Simulation summary

Q: What does HSE06 give for Gd incorporated on the Ti sublattice in rock-salt TiC (Fm-3m) (1 of 16 replaced)?
A: The electronic density of states near the Fermi level (within about 0.4 eV) is 0.119 states/eV per atom, the spin polarization near EF is 1.60 %, the total spin magnetic moment of the cell is 6.879 μB and the largest atomic spin magnetic moment is 6.881 μB.

Q: What does r2SCAN give for PdPt5CoAl2 (Fmm2)?
A: The net spin moment is 0.28 μB per atom.

Task: estimate the HISS+SOC result for a (110) slab of V3Ir (Fm-3m) (6.3 Å slab).
Answer: calculated E_gap 0.00 eV
Measurements on bulk V3Ir (A15, Pm-3n) find a band gap of 0 eV (a metal, no gap).

Task: estimate the r2SCAN+rVV10 result for the (010) surface of SrN (C2/m) (9.3 Å film).
Answer: electronic density of states near the Fermi level (within about 0.2 eV) 0.482 states/eV per atom

Task: estimate the HSE06+D3(BJ) result for Bi substituting for Pt in TiPtTe4 (P-3m1) (1 in 4).
Answer: electronic density of states near the Fermi level (within about 0.4 eV) 0.322 states/eV per atom

Q: What does optB88-vdW give for a 2D slab of RhPoBr (C2/m) (1L)?
A: The E_vac − E_CBM is 4.18 eV.

Task: estimate the HISS result for the (100) surface of Ag4In5 (C2/m) (10.0 Å film) (remark: doubtful).
Answer: electronic density of states near the Fermi level (within about 0.2 eV) 0.238 states/eV per atom

Q: What does HSE06 give for the (100) surface of WRu3 (I4/mmm) (5.7 Å film) (remark: doubtful: it includes the strain energy of another functional's geometry)?
A: The surface energy per unit area is 3.53 J/m².